Within rev-vdW-DF2, the band of the C-H stretch of CH3 bonded to Ru and Si (the higher in wavenumber of 2 such; 2 modes per cell) at the reacting site after the step SiHMe3 → SiMe3* + H* on bare Ru(0001) (1.0 nm² cell) (remark: the product may have lower forms) is found to have an average length of the bonds undergoing the stretching vibration of 1.103 Å. Within rev-vdW-DF2, the band of the Hf-O stretch of O bonded to Hf and Mo (mixed with the skeletal bend at Mo bonded to four F and three O; symmetric Mo-F stretch of F bonded to Hf and Mo; one mode per cell) at the reacting site after the step O-MoF5* + H2O → O-MoF4(OH)* + HF (earlier: MoF6 binds at O-H and loses F as HF) on hydroxylated monoclinic HfO2(-111), with 2.3 terminal OH and 2.3 bridging OH per nm² (1.3 nm² cell) (remark: other bonds also changed, which the equation doesn't show; the product may have lower forms) is found to have an average length of the bonds undergoing the stretching vibration of 2.310 Å. The band of the O-H stretch of OH bonded to Mo (one mode per cell) at the reacting site after the step O-MoCl4* + H2O → O-MoCl3(OH)* + HCl (earlier: MoCl5 binds at O-H and loses Cl as HCl) on hydroxyl-terminated α-Al2O3(0001) (15.3 μ-OH/nm²) (cell covering 1.4 square nanometres) was studied in r2SCAN+rVV10 (remark: the product may have lower forms), where its average length of the bonds undergoing the stretching vibration equals 0.968 Å and its longitudinal Cartesian force constant between the bonded atoms equals 46.6 eV/Å². The band of the N-H stretch of weakly hydrogen-bonded NH bonded to three Al (one mode per cell) at the reacting site before the step N-H* + N-Hf(NH2)3* → (N)2Hf(NH2)2* + NH3 (earlier: HfCl4 binds at N-H and loses Cl as HCl, then NH3 replaces the grafted group's Cl with NH2, releasing HCl (three times)) on AlN(10-10) with all Al on-top sites singly occupied by NH2 and all N on-top sites by H (cell covering 0.9 square nanometres) was studied in rev-vdW-DF2, where its average length of the bonds undergoing the stretching vibration equals 1.035 Å. The band of the Ge-Si stretch of SiH3 bonded to Ge (one mode per cell) at the reacting site after the step SiH3Cl(g) → SiH3* + Cl* (at neighbouring atoms of two dimers in one row (bare Ge and bare Ge)) on Si(001)-(2×1):H surface (termination intact outside the sites involved) (cell covering 2.4 square nanometres) was studied in DFT (PBEsol) (remark: the product may have lower forms), where its average length of the bonds undergoing the stretching vibration equals 2.379 Å. Within rev-vdW-DF2, the band of the symmetric Si-O stretch of O bonded to Ga and Si (mixed with the bend of OH bonded to Ga and In; Ga-O stretch of O bonded to Ga and Si; one mode per cell) at the reacting site after the step O-H* + O-SiH3* → (O)2SiH2* + H2 (earlier: SiH3(NiPr2) binds at O-H and loses NiPr2 as HNiPr2) on a-InGaZnO4 surface at a coverage of 6.9 OH/nm² (cell covering 1.2 square nanometres) (remark: one small patch, and a learned potential made the glass; the product may have lower forms) is found to have an average length of the bonds undergoing the stretching vibration of 1.644 Å. The band of the Si-O stretch of OH bonded to Si (mixed with the motion of the slab's own bonds; the higher in wavenumber of 2 such; one mode per cell) at the reacting site after the step O-H* + SiMe3(NMe2) → O-SiMe3* + HNMe2 on α-quartz SiO2(0001) surface with 9.7 geminal silanols/nm² (cell covering 1.4 square nanometres) was studied in r2SCAN+rVV10 (remark: the product may have lower forms), where its average length of the bonds undergoing the stretching vibration equals 1.602 Å, its longitudinal Cartesian force constant between the bonded atoms equals 30.1 eV/Å² and its assigned motion's contribution to the vibrational band equals 77 %. Within r2SCAN+rVV10, the band of the symmetric N-H stretch of NH2 bonded to Si (one mode per cell) at the reacting site after the step Ru(chd)(CO)3 → Ru(chd)(CO)2* + CO (chd = 1,3-cyclohexadiene) on β-Si3N4(0001) functionalized with NH2 at 6.0/nm² and NH at 6.0/nm² (cell covering 1.5 square nanometres) (remark: the product may have lower forms) is found to have an average length of the bonds undergoing the stretching vibration of 1.014 Å and a longitudinal Cartesian force constant between the bonded atoms of 41.2 eV/Å². The band of the antisymmetric W-C stretch of C bonded to O and three W (mixed with the symmetric W-O stretch of O bonded to C and two W; the higher in wavenumber of 2 such; one mode per cell) at the reacting site after the step Mo(CO)6 → Mo(CO)5* + CO* on bare W(110) (1.1 nm² cell) was studied in r2SCAN+rVV10 (remark: the product may have lower forms), where its average length of the bonds undergoing the stretching vibration equals 2.126 Å, its longitudinal Cartesian force constant between the bonded atoms equals 10.9 eV/Å² and its assigned motion's contribution to the vibrational band equals 48 %. The band of the antisymmetric C-H stretch of CH3 bonded to Si (6 modes per cell) at the reacting site after the step S-H* + SiMe3(NMe2) → S-SiMe3* + HNMe2 on (110) face of zinc-blende ZnS covered with one H2S per outermost zinc atom, with one in three molecules dissociated into SH and H (cell covering 1.2 square nanometres) was studied in rev-vdW-DF2 (remark: the product may have lower forms), where its average length of the bonds undergoing the stretching vibration equals 1.102 Å. Within DFT (PBEsol), the band of the Rh-C stretch of CH3 bonded to Al and Rh (one mode per cell) at the reacting site before the step Cl* + AlMe2* → AlMe2Cl (earlier: AlMe2Cl monomer dissociates at its bond to Cl) on Rh(111) with no preadsorbed species (cell covering 1.0 square nanometres) is found to have an average length of the bonds undergoing the stretching vibration of 2.136 Å. Within rev-vdW-DF2, the band of the Ir-H stretch of IrH bonded to 9 Ir (one mode per cell) at the reacting site before the step Et* + H* → C2H6 (earlier: C2H6 dissociates at a bond to H) on Ir(111) with no preadsorbed species (cell covering 1.0 square nanometres) is found to have an average length of the bonds undergoing the stretching vibration of 1.607 Å. The band of the Si-O stretch of O bonded to Hf and Si (one mode per cell) at the reacting site after the step O-H* + Hf(NMe2)4 → O-Hf(NMe2)3* + HNMe2 on 4H-SiC(0001):OH (1 OH per top Si) (cell covering 1.0 square nanometres) was studied in r2SCAN+rVV10 (remark: an idealized termination; the product may have lower forms), where its average length of the bonds undergoing the stretching vibration equals 1.609 Å, its longitudinal Cartesian force constant between the bonded atoms equals 28.3 eV/Å² and its assigned motion's contribution to the vibrational band equals 59 %. Within rev-vdW-DF2, the band of the C-C stretch of CH bonded to two C and Mo (mixed with the bend of CH bonded to two C and Mo; bend of CH bonded to two C and two Mo; the 3rd highest in wavenumber of 3 such; one mode per cell) at the reacting site after the step aniline → NHPh* + H* (aniline dissociates at a bond to H) on Mo(110) with no preadsorbed species (cell covering 1.1 square nanometres) (remark: the product may have lower forms) is found to have an average length of the bonds undergoing the stretching vibration of 1.447 Å. Within r2SCAN+rVV10, the band of the symmetric La-O stretch of OH bonded to Hf and two La (mixed with the skeletal bend at Hf bonded to three Cl and three O; one mode per cell) at the reacting site before the step O-HfCl3* + H2O → O-HfCl2(OH)* + HCl (earlier: HfCl4 binds at O-H and loses Cl as HCl) on hydroxylated hexagonal La2O3(0001) with 10.0 × 10¹⁴ OH per cm² (cell covering 1.2 square nanometres) (remark: one of several forms of this termination) is found to have an average length of the bonds undergoing the stretching vibration of 2.530 Å and a longitudinal Cartesian force constant between the bonded atoms of 2.6 eV/Å². The band of the Si-H stretch of SiH3 bonded to Si (the lower in wavenumber of 2 such; one mode per cell) at the reacting site after the step Si2H6(g) → Si2H5* + H* (at the two atoms of one dimer (bare Si and bare Si)) on clean Si0.5Ge0.5(001)-2×1 (2.5 nm² cell) was studied in r2SCAN+rVV10 (remark: the product may have lower forms), where its average length of the bonds undergoing the stretching vibration equals 1.492 Å and its longitudinal Cartesian force constant between the bonded atoms equals 15.7 eV/Å². The band of the Mo-Cl stretch of Cl bonded to Mo (mixed with the skeletal bend at Mo bonded to Cl, two O and S; one mode per cell) at the reacting site after the step S-H* + MoO2Cl2 → S-MoO2Cl* + HCl on Ge(100)-(2×1), with one SH and one H on each dimer, and every SH on the same side of the row (1.3 nm² cell) was studied in r2SCAN+rVV10 (remark: the product may have lower forms), where its average length of the bonds undergoing the stretching vibration equals 2.277 Å and its longitudinal Cartesian force constant between the bonded atoms equals 14.3 eV/Å². The band of the symmetric C-H stretch of CH3 bonded to N (one mode per cell) at the reacting site after the step SiMe3(NMe2) → SiMe3* + NMe2* on bare InP(110) (1.5 nm² cell) was studied in r2SCAN+rVV10 (remark: the product may have lower forms), where its average length of the bonds undergoing the stretching vibration equals 1.104 Å and its longitudinal Cartesian force constant between the bonded atoms equals 26.3 eV/Å². The band of the antisymmetric Ta-N stretch of NH bonded to three Ta (mixed with the skeletal bend at NH bonded to three Ta; the higher in wavenumber of 2 such; 7 modes per cell) on θ-TaN(0001), with a full layer of NH in the places of the next N (0.9 nm² cell) was studied in r2SCAN+rVV10 (remark: an idealized termination), where its average length of the bonds undergoing the stretching vibration equals 2.094 Å and its longitudinal Cartesian force constant between the bonded atoms equals 8.3 eV/Å².